Calculated properties

crystal & case & theory & remark & thermochemical threshold energy at 0 K [eV] \\
\hline
gas-phase ion-pair formation e⁻ + Si(tBu)Cl3 → SiCl3⁻ + tBu⁺ + e⁻ & - & B2GP-PLYP-D3(BJ)//ωB97X-D3(BJ) & not checked against measurements & 7.50 \\
gas-phase dissociative ionization e⁻ + GeHMe2 → GeHMe + CH3⁺ + 2 e⁻ & - & PBE0-D3(BJ)//ωB97X-D3(BJ) & not checked against measurements & 12.18 \\
electron-impact fragmentation of WOF$_2$ gas into the cation WF$_2$⁺ and the atomic anion O⁻ & - & B2GP-PLYP-D3(BJ)//ωB97X-D3(BJ) & not checked against measurements & 14.81 \\
gas-phase dissociative ionization e⁻ + IrCp(NMe3) → IrCp⁺ + NMe3 + 2 e⁻ & - & B2GP-PLYP-D3(BJ)//ωB97X-D3(BJ) & not checked against measurements & 8.27 \\
the gas-phase dissociative ionization e⁻ + Ru(O2CH) → Ru⁺ + O2CH + 2 e⁻ & - & B2GP-PLYP-D3(BJ)//ωB97X-D3(BJ) & not checked against measurements; an atom's spin-orbit lowering may be too small & 11.04 \\
gas-phase ion-pair formation e⁻ + TaMe3 → TaMe2⁺ + CH3⁻ + e⁻ & - & CCSD(T)//ωB97X-D3(BJ) & not checked against measurements; a ground state's spin is unsure & 9.72 \\
dissociative electron ionisation of an isolated ReOF$_5$ molecule into ReF$_5$⁺, atomic oxygen and 2 outgoing electrons & - & B2GP-PLYP-D3(BJ)//ωB97X-D3(BJ) & not checked against measurements & 15.57 \\
the gas-phase ion-pair formation e⁻ + pyridine → C5H4N⁺ (SMILES [c]1ccncc1) + H⁻ + e⁻ & - & PBE0-D3(BJ)//ωB97X-D3(BJ) & not checked against measurements & 12.53 \\
the gas-phase dissociative ionization e⁻ + Hf(NEtMe)2 → Hf(NEtMe)⁺ + NEtMe + 2 e⁻ & - & PBE0-D3(BJ)//ωB97X-D3(BJ) & not checked against measurements & 9.49 \\
process e⁻ + FSO$_3$H → SO$_2$F + OH⁻ (dissociative attachment, gas phase) & parent molecule: fluorosulfonic acid & B2GP-PLYP-D3(BJ)//ωB97X-D3(BJ) & not checked against measurements & 2.05 \\
the gas-phase ion-pair formation e⁻ + CHClBrI → CHBrI⁺ + Cl⁻ + e⁻ & - & CCSD(T)//ωB97X-D3(BJ) & not checked against measurements & 7.49 \\
gas-phase dissociative ionization e⁻ + MgMe(OH) → MgMe + OH⁺ + 2 e⁻ & - & ωB97M-V//ωB97X-D3(BJ) & not checked against measurements & 17.75 \\
gas-phase dissociative electron attachment e⁻ + Sn(OtBu)2 → Sn(OtBu)⁻ + OtBu & - & PBE0-D3(BJ)//ωB97X-D3(BJ) & not checked against measurements & 2.44 \\
dissociative electron ionisation of an isolated WH$_2$Cl molecule giving neutral WH$_2$, Cl⁺ and 2 outgoing electrons & - & ωB97M-V//ωB97X-D3(BJ) & not checked against measurements & 17.50 \\
gas-phase dissociative ionization e⁻ + GeCl2(NHMe2) → GeCl(NHMe2)⁺ + Cl + 2 e⁻ & - & r2SCAN-D4//ωB97X-D3(BJ) & not checked against measurements & 10.32 \\
gas-phase dissociative ionization e⁻ + Rh(allyl)(CO) → Rh(CO) + allyl⁺ + 2 e⁻ & - & r2SCAN-D4//ωB97X-D3(BJ) & not checked against measurements & 11.22 \\
electron-impact fragmentation of GaI$_3$ gas into the cation GaI$_2$⁺ and the atomic anion I⁻ & - & ωB97M-V//ωB97X-D3(BJ) & not checked against measurements & 7.17 \\
electron ionization of gaseous GeF(OH)$_3$ with neutral loss of GeF(OH)$_2$ to leave OH⁺ and 2 free electrons & - & PBE0-D3(BJ)//ωB97X-D3(BJ) & not checked against measurements & 17.22 \\
gas-phase dissociative electron attachment e⁻ + Ru(allyl)Br(CO)3 → RuBr(CO)3 + allyl⁻ & - & B2GP-PLYP-D3(BJ)//ωB97X-D3(BJ) & not checked against measurements & 2.42 \\
the gas-phase dissociative electron attachment e⁻ + Ni(CO) → Ni⁻ + CO & - & PBE0-D3(BJ)//ωB97X-D3(BJ) & not checked against measurements; the double hybrid and the other functionals disagree & 0.39 \\
gas-phase dissociative ionization e⁻ + ZrCpBr3 → ZrCpBr2⁺ + Br + 2 e⁻ & - & ωB97M-V//ωB97X-D3(BJ) & not checked against measurements & 10.81 \\
gas-phase dissociative ionization e⁻ + Ru(EtCp)Me(CO)2 → Ru(EtCp)Me(CO)⁺ + CO + 2 e⁻ & - & r2SCAN-D4//ωB97X-D3(BJ) & not checked against measurements & 9.36 \\
the gas-phase dissociative electron attachment e⁻ + SnO → Sn⁻ + O & - & CCSD(T)//ωB97X-D3(BJ) & not checked against measurements & 4.24 \\
gas-phase dissociative electron attachment e⁻ + nPrCHO → CH3CH2CHCHO + H⁻ & parent molecule: butanal & B2GP-PLYP-D3(BJ)//ωB97X-D3(BJ) & not checked against measurements & 3.25 \\